{"formula": "orthorhombic NiB", "sg": "Cmcm, #63", "case": "Ag atom occupying a Ni lattice site, 1 in 12", "xc": "DFT (PBEsol)", "unit-cell edge length a [angstrom]": 2.959, "b lattice parameter [angstrom]": 7.382, "cell length c [angstrom]": 2.982, "mean distance between the dopant and its 7 nearest neighbours [angstrom]": 2.283, "relative change in mean atomic volume [%]": 3.881}
{"formula": "rhombohedral TiTe2", "sg": "R3m, #160", "xc": "PBE+SOC", "remark": "doubtful", "mean density of states in a window of roughly ±0.2 eV centred on E_F [states/eV per atom]": 0.602}
{"formula": "cubic Pa3Sb4", "sg": "I-43d, #220", "case": "neutral Sb vacancy defect, 28-atom cell, Sb-rich", "xc": "DFT (r2SCAN)", "ΔE_f [eV]": 2.99}
{"formula": "tetragonal YScN2", "sg": "P4/mmm, #123", "case": "(110) facet, 4.7 Å film", "xc": "DFT (PBEsol)", "ionization energy [eV]": 2.84}
{"formula": "orthorhombic Mo2SBr2", "sg": "Cmcm, #63", "case": "Te atom occupying a Br lattice site (2-fold site), 1 in 12", "xc": "r2SCAN+rVV10", "total magnetization of the cell [Bohr magnetons]": 1, "maximum atom-resolved spin moment [Bohr magnetons]": 0.362}
{"formula": "AsSbSTe2", "case": "neutral Sb vacancy in a sheet, under +1.6% of biaxial strain in its plane, 35-atom cell", "xc": "DFT-LDA", "remark": "doubtful", "electron work function [eV]": 6.06}
{"formula": "orthorhombic ordered Sn0.5Ge0.5O2", "sg": "Pmmm, #47", "xc": "DFT (PBEsol)", "atomic volume [Å³/atom]": 10.9}
{"formula": "tetragonal ZrTaC2", "sg": "P4/mmm, #123", "case": "(110) facet, 4.6 Å film", "xc": "DFT-LDA", "remark": "doubtful: it includes the strain energy of another functional's geometry", "γ_surf [J m-2]": 2.07}
{"formula": "AuSn", "case": "(10-10)-oriented film, about 8 Å thick, with Cu for the outermost Sn", "xc": "DFT (PBEsol)", "average distance from each atom to its closest neighbor [angstrom]": 2.601, "distance from a substituent to the closest unsubstituted atom of the slab [angstrom]": 2.578}
{"formula": "tetragonal WSi2", "case": "In atom occupying a Si lattice site, 1 in 18", "xc": "DFT-LDA", "remark": "doubtful", "mean density of states in a window of roughly ±0.4 eV centred on E_F [states/eV per atom]": 0.183}
{"formula": "cubic NaBiSe2", "sg": "Fd-3m, #227", "case": "(001) facet, 6.0 Å film", "xc": "DFT-LDA", "E_vac − E_CBM [eV]": 3.49}
{"formula": "B1 NaCl", "case": "(110) facet, 7.9 Å film", "xc": "PBE+D3", "ionization energy [eV]": 6.30, "experimental value": "NaCl (Fm-3m): ionisation energy 8.54 eV (photoelectric threshold)"}
{"formula": "monoclinic ordered YScAl0.5In0.5N3", "sg": "C2, #5", "xc": "mBJ", "m_e* [m₀]": 0.51}
{"formula": "monoclinic HfVSe2Te2", "sg": "Pm, #6", "case": "two-dimensional (2D) nanosheet, 1 layer", "xc": "PBE+D3(BJ)", "E_f [eV atom⁻¹]": -0.63}
{"formula": "phenacite-type Ge3N4", "case": "(0001) facet, 6.2 Å film", "xc": "HSE06@PBE", "calculated band gap E_g [eV]": 2.11}
{"formula": "tetragonal ordered PbHf0.5Ti0.5O3", "sg": "I4/m, #87", "xc": "DFT (PBEsol)", "remark": "doubtful", "directionally averaged hole effective mass (harmonic mean) [m₀]": 0.629}
{"formula": "monoclinic RuCuAl4", "sg": "P21/m, #11", "case": "(100) facet, 4.1 Å film", "xc": "SevenNet-l3i5 (machine-learned potential)", "γ_surf [J m-2]": 1.46}
{"formula": "orthorhombic W2MoSi6", "sg": "C222, #21", "case": "(001) facet, 13.2 Å film", "xc": "DFT (PBEsol)", "γ_surf [J m-2]": 2.26}
{"formula": "rhombohedral ordered Cd0.5Hg0.5S0.5Se0.5", "sg": "R3m, #160", "case": "(11-20) facet, 6.5 Å film", "xc": "hybrid DFT (HSE06)", "ionization energy [eV]": 6.20}
{"formula": "trigonal Ba2SrSi6", "sg": "P-3m1, #164", "xc": "DFT-LDA", "mean density of states in a window of roughly ±0.2 eV centred on E_F [states/eV per atom]": 0.306}
{"formula": "monoclinic Ti2WSi2Ge4", "sg": "C2, #5", "xc": "DFT (r2SCAN)", "mean density of states in a window of roughly ±0.4 eV centred on E_F [states/eV per atom]": 0.305, "energy relative to the composition-weighted average of Ti2WGe6 and Ti2WSi6 in their C222 forms [meV atom⁻¹]": 24.61}
{"formula": "trigonal MoSTe", "sg": "P-3m1, #164", "case": "neutral Te vacancy defect (site 1 of 2), 36-atom cell", "xc": "PBE+D3(BJ)", "calculated E_LUMO − E_HOMO [eV]": 0.000}
{"formula": "trigonal YSc2N3", "sg": "P-3m1, #164", "case": "O atom occupying a N lattice site (next to 3 Sc and 3 Y), 1 in 12", "xc": "vdW-DF", "mean density of states in a window of roughly ±0.4 eV centred on E_F [states/eV per atom]": 0.089}
{"formula": "cubic perovskite SrTiO3", "case": "In atom occupying a Ti lattice site, 25% In", "xc": "PBE0", "calculated largest energy gap near the Fermi level [eV]": 3.992, "calculated E_LUMO − E_HOMO [eV]": 0.000, "experimental value": "undoped SrTiO3 (perovskite, Pm-3m): band gap 3.26 eV"}
{"formula": "SnSb2Te4", "sg": "R-3m", "case": "sheet, 2 layers", "xc": "optB88-vdW", "ionization energy [eV]": 4.91}
{"formula": "PbSnO3", "sg": "Cmcm", "case": "(110) surface, 6.2 Å film", "xc": "DFT (PBEsol)", "E_vac − E_CBM [eV]": 3.90}
{"formula": "rhombohedral Sr2LaRuO6", "sg": "R-3, #148", "xc": "optB88-vdW", "atomic volume [Å³/atom]": 15.0}
{"formula": "tetragonal CuBiOTe", "sg": "P4/nmm, #129", "case": "neutral Bi vacancy defect, 32-atom cell, from the pure elements", "xc": "PET-MAD-S 1.6 (machine-learned potential)", "ΔE_f [eV]": 0.19}
{"formula": "Ga3Al2P5", "sg": "R3m", "case": "(11-20) surface, 7.7 Å film", "xc": "DFT (PBEsol)", "ionization energy [eV]": 5.52}
{"formula": "orthorhombic AgCuS", "sg": "Cmcm, #63", "case": "(010) facet, 6.7 Å film", "xc": "SevenNet-l3i5 (machine-learned potential)", "γ_surf [J m-2]": 0.27}
{"formula": "zinc blende GaAs", "case": "(110) facet, 10.2 Å film", "xc": "PET-MAD-S 1.6 (machine-learned potential)", "γ_surf [J m-2]": 0.67, "experimental value": "surface energy 0.87 J/m² ((110) face, fracture energy, fracture experiments)"}
{"formula": "trigonal ordered MoS1.25Se0.75", "sg": "P3m1, #156", "case": "neutral Se vacancy defect (site 1 of 3), 36-atom cell", "xc": "HSE06@PBE", "calculated largest energy gap near the Fermi level [eV]": 0.841, "calculated E_LUMO − E_HOMO [eV]": 0.841}